First-principles data

Calculations on a nearest-neighbor C_N–Vac_N pair in aluminium nitride (AlN) (charge +3, spin 1/2, about Cs symmetry, nucleus: Al with 4 N at 1.88 to 1.92 Å, 4.82 Å from the atom with the most spin, mean of 2 alike) with DD-PBE0 on HSE06 geometries (remark: the isotropic part lacks core polarization) yield an isotropic ²⁷Al HFCC of 5.17 MHz and a b(²⁷Al) = (A∥ − A_iso)/2 of 1.62 MHz.
With r²SCAN on HSE06 geometries, we obtain for N on O's site next to interstitial H in alpha-Al2O3 (R-3c) (charge +1, spin 1/2, about C1 symmetry, nucleus: Al with 5 O at 1.83 to 1.94 Å, 1 N at 1.93 Å and 1 H at 2.06 Å, 1.93 Å from the atom with the most spin) (remark: the isotropic part lacks core polarization) an isotropic ²⁷Al HFCC of -18.8 MHz and a b(²⁷Al) = (A∥ − A_iso)/2 of 1.49 MHz.